## ordered MgTe0.75S0.25 [P-4m2]
Boltzmann equation in r2SCAN+rVV10 results
ratio of κ_L in the most conductive direction to that in the least conductive at 300 K (Boltzmann transport, r²SCAN): 1.41
smallest principal value of the lattice thermal conductivity tensor at 300 K from the Boltzmann transport equation with r²SCAN: 6.19 W/(m K)
mean phonon Γ/ω (r2SCAN+vdW, 300 K): 0.9 %
average κ_L at 300 K (BTE, r2SCAN): 7.90 W/(m K)

## Ca2Pt6As3 [P-62m], (11-20) surface
r2SCAN meta-GGA results
surface energy: 1.06 J/m2

## LaZnSn(0001) surface [P6_3/mmc]
r2SCAN+rVV10 results
E_vac − E_F: 1.88 eV

## CrPtAl [P63/mmc]
r2SCAN+DMFT at 600 K with a fixed double counting results
relative change in resistivity for a tenfold reduction in the assumed scattering rate: 9 %
paramagnetic-state power factor at 600 K from dynamical mean-field theory: 0.0 μW/(cm K²)
paramagnetic DMFT electronic thermal conductivity at 600 K: 13.7 W/(m K)

## Sr3CrN3 [P63/m]
r2SCAN meta-GGA results
ρ: 4.33 g cm⁻³
energy above the convex hull of competing phases: -44 meV per atom
cohesive energy (E_coh): 4.30 eV/atom
density of states at the Fermi level: 0.12 per eV per atom

## Ta2NbB4 [Immm]
r2SCAN meta-GGA results
shear modulus of elasticity: 224 GPa
Young's modulus (Y): 538 GPa

## CdSc8S4 [I4/m]
r2SCAN meta-GGA results
shear modulus of elasticity: 43 GPa
Young's modulus (Y): 110 GPa

## ZrTaC2 [R-3m]
r2SCAN, from the Fermi surface results
⟨ω_p⟩: 6.24 eV

## Mg2Zn17 [R-3m]
r2SCAN, from the optical spectrum results
plasma frequency ω_p of the free electrons: 6.19 eV

## Hf2GaC [P6_3/mmc]
HSE06 hybrid DFT results
theoretical band gap: 0.00 eV

## LuFe6Sn6 [P6/mmm]
r2SCAN meta-GGA results
largest atomic magnetic moment: 2.71 μB
saturation magnetization: 0.00 T
magnitude of the spin polarisation of the Fermi-level density of states: 0.00 %
min(E_non-FM) − E_FM: -9 meV per magnetic atom

## Cu3AsSe4 [I-42m]
r2SCAN, with independent particles results
365 nm k value of the film: 1.60
index of refraction of the film at 365 nm: 2.35

## BiS2 [C2/m]
rev-vdW-DF2 results
E_f: -0.35 eV/atom

## Ca4MnS5 [I-4]
derived from displacements and Berry phases for the dielectric response (r2SCAN+rVV10) results
mean polar phonon frequency: 271 1/cm

## Y2SeS2 [Pnma]
vdW-DF-cx results
ρ: 4.85 g cm⁻³
energy above the convex hull of competing phases: 14 meV per atom

## RbMoSbO6 [Ima2]
an optimally tuned hybrid with spin-orbit coupling results
theoretical band gap: 4.68 eV

## ordered Mg0.75Zn0.25Te [P-43m]
r2SCAN+rVV10 results
mean atomic volume: 32.0 Å3/atom

## Al4GeS7 [Pmn21]
r2SCAN meta-GGA results
maximum thickness-mode coupling k_t² for longitudinal bulk acoustic waves: 6.3 %
maximum longitudinal piezoelectric stress coefficient: 0.47 C/m2
hydrostatic piezoelectric strain constant: 7.8 pC/N
minimum principal strain per unit electric field along the polar axis: -2.7 pC/N

## θ-Al2O3
AMSET (on r2SCAN's bands) results
μ_e in the photodiode: 233.8 cm²/(V s)
hole mobility in the photodiode: 12.4 cm²/(V s)

## Ba3Ga3NbSi2O14 [P321]
HSE06 hybrid DFT results
theoretical minimum vertical gap between the valence and conduction bands: 5.31 eV
theoretical band-gap energy (incl. SOC): 5.20 eV

## W3Al2Si4 [C2]
r2SCAN meta-GGA results
mean atomic volume: 13.9 Å3/atom

## Ti4BN2(023) surface [Cmcm]
r2SCAN meta-GGA results
surface energy: 2.40 J/m2

## natisite-type Na2TiGeO5(001) surface
r2SCAN meta-GGA results
surface energy: 0.71 J/m2

## Ta4MoC4 [I4/m]
r2SCAN+rVV10, from the Fermi surface results
⟨ω_p⟩: 3.97 eV